Computed values

Q: What does rev-vdW-DF2 give for MoS2 (R-3m, no. 166)?
A: The near-Fermi-level density of states (DOS, window half-width ≈ 0.2 eV) is 0.402 states/eV per atom and the mean Fermi velocity ⟨vF⟩ is 3.810 10⁵ m/s.

Task: estimate the PBEsol result for Al6W2Ti (C222, no. 21) (pressure: 9 GPa).
Answer: near-Fermi-level density of states (DOS, window half-width ≈ 0.2 eV) 0.774 states/eV per atom

Task: estimate the r2SCAN result for Os4Au5 (I4/mmm).
Answer: near-Fermi-level density of states (DOS, window half-width ≈ 0.2 eV) 0.781 states/eV per atom, Hill-averaged shear modulus GH 71.66 GPa, Young's modulus (Voigt–Reuss–Hill average) 194.2 GPa, C11 270.0 GPa, C12 178.0 GPa and C13 192.2 GPa

Task: estimate the r2SCAN+D3(BJ) result for Ta2WS4Se2 (P-6m2, no. 187) ((0001) in-plane biaxial strain of -4.5%, no out-of-plane cell relaxation).
Answer: near-Fermi-level density of states (DOS, window half-width ≈ 0.2 eV) 0.504 states/eV per atom, energy relative to the unstrained structure 72.82 meV/atom and mean biaxial stress (tension positive) -13.89 GPa

Task: estimate the PBEsol result for NiPd2Fe4Mn (P4/mmm, no. 123) (+2.4% axial strain along [100] at fixed cross-section).
Answer: near-Fermi-level density of states (DOS, window half-width ≈ 0.2 eV) 0.809 states/eV per atom, spin polarization around the Fermi energy -18.63 %, largest single-site spin moment (m_max) 2.985 μB, energy relative to the unstrained structure 6.745 meV/atom and uniaxial stress (tension positive) 7.179 GPa

Q: What does optPBE-vdW give for Ni2Co2Fe3Mn (Amm2, no. 38) (pressure: 15 GPa)?
A: The near-Fermi-level density of states (DOS, window half-width ≈ 0.2 eV) is 1.150 states/eV per atom, the spin polarization around the Fermi energy is 20.99 % and the largest single-site spin moment (m_max) is 2.109 μB.

Q: What does r2SCAN give for Ti2Fe3Al (P4/mmm)?
A: The near-Fermi-level density of states (DOS, window half-width ≈ 0.2 eV) is 0.836 states/eV per atom.

Q: What does AM05 give for BaZrN2 (R-3m)?
A: The near-Fermi-level density of states (DOS, window half-width ≈ 0.2 eV) is 0.172 states/eV per atom and the mean Fermi velocity ⟨vF⟩ is 2.854 10⁵ m/s.

Q: What does r2SCAN give for Co2Pt2Ni3 (C2/m) (+2.4% uniaxial strain along [010])?
A: The near-Fermi-level density of states (DOS, window half-width ≈ 0.2 eV) is 0.806 states/eV per atom, the spin polarization around the Fermi energy is -64.88 %, the largest single-site spin moment (m_max) is 2.097 μB, the energy relative to the unstrained structure is 3.064 meV/atom and the uniaxial stress (tension positive) is 3.516 GPa.

Q: What does PBEsol give for RuTiSr2O6 (Fm-3m, no. 225)?
A: The near-Fermi-level density of states (DOS, window half-width ≈ 0.2 eV) is 0.300 states/eV per atom, the spin polarization around the Fermi energy is -39.12 %, the Hill-averaged shear modulus GH is 101.1 GPa, the Young's modulus (Voigt–Reuss–Hill average) is 257.6 GPa, the C11 is 353.8 GPa and the C12 is 108.1 GPa.

Q: What does PBEsol give for Cu2Pt3Co2 (R3m, no. 160) (remark: doubtful)?
A: The near-Fermi-level density of states (DOS, window half-width ≈ 0.2 eV) is 0.979 states/eV per atom, the spin polarization around the Fermi energy is 0.71 % and the largest single-site spin moment (m_max) is 1.924 μB.

Task: estimate the PBEsol+SOC result for beta-SrSi2 (I41/amd, no. 141).
Answer: near-Fermi-level density of states (DOS, window half-width ≈ 0.2 eV) 0.289 states/eV per atom

Q: What does LDA give for Ru2CuAl6 (Immm)?
A: The near-Fermi-level density of states (DOS, window half-width ≈ 0.2 eV) is 0.495 states/eV per atom.

Q: What does SCAN+rVV10 give for A15 Nb?
A: The near-Fermi-level density of states (DOS, window half-width ≈ 0.2 eV) is 1.367 states/eV per atom.

Task: estimate the r2SCAN+rVV10 result for RuCo5MoTa (P4/mmm, no. 123) (remark: doubtful: a missing or small moment may come from starting with too little spin, or none).
Answer: near-Fermi-level density of states (DOS, window half-width ≈ 0.2 eV) 0.700 states/eV per atom

Task: estimate the r2SCAN result for Y3GeN (Pm-3m).
Answer: near-Fermi-level density of states (DOS, window half-width ≈ 0.2 eV) 0.543 states/eV per atom

Q: What does r2SCAN give for BaCu3Si (P4/nmm)?
A: The near-Fermi-level density of states (DOS, window half-width ≈ 0.2 eV) is 0.527 states/eV per atom.

Task: estimate the WC result for AlCu2Ca (R-3m, no. 166).
Answer: near-Fermi-level density of states (DOS, window half-width ≈ 0.2 eV) 0.452 states/eV per atom and mean Fermi velocity ⟨vF⟩ 7.239 10⁵ m/s

Task: estimate the HISS result for MnCu2Pt2 (R-3m, no. 166) (lattice parameters set to Pt2Cu2Al values).
Answer: near-Fermi-level density of states (DOS, window half-width ≈ 0.2 eV) 0.444 states/eV per atom, spin polarization around the Fermi energy -27.50 % and largest single-site spin moment (m_max) 4.254 μB

Q: What does MVS give for Bi2Pb7 (P-31m, no. 162) ((0001) in-plane biaxial strain of -2.4%, no out-of-plane cell relaxation) (remark: doubtful: the k-mesh, or the interpolation on it, may be too coarse)?
A: The near-Fermi-level density of states (DOS, window half-width ≈ 0.2 eV) is 0.615 states/eV per atom.

Task: estimate the MS1 result for Si2C3 (Imma) (+1.6% biaxial strain in the (010) plane) (remark: doubtful: the k-mesh, or the interpolation on it, may be too coarse).
Answer: near-Fermi-level density of states (DOS, window half-width ≈ 0.2 eV) 0.205 states/eV per atom

Q: What does rVV10 give for Zr5TaGe4 (P4/m) (+2% biaxial strain in the (001) plane, other dimensions held) (remark: doubtful: the k-mesh, or the interpolation on it, may be too coarse)?
A: The near-Fermi-level density of states (DOS, window half-width ≈ 0.2 eV) is 0.702 states/eV per atom.

Task: estimate the PBEsol result for Co2NbZr2 (Immm, no. 71).
Answer: near-Fermi-level density of states (DOS, window half-width ≈ 0.2 eV) 0.912 states/eV per atom, Hill-averaged shear modulus GH 44.41 GPa, Young's modulus (Voigt–Reuss–Hill average) 122.3 GPa, Poisson's ratio (Hill) 0.377, longitudinal sound speed in the polycrystalline material 5.327 km/s and polycrystalline transverse sound velocity 2.364 km/s

Q: What does AM05 give for Al2Co4FeCr (R-3m, no. 166)?
A: The near-Fermi-level density of states (DOS, window half-width ≈ 0.2 eV) is 0.639 states/eV per atom, the spin polarization around the Fermi energy is 92.28 % and the largest single-site spin moment (m_max) is 2.745 μB.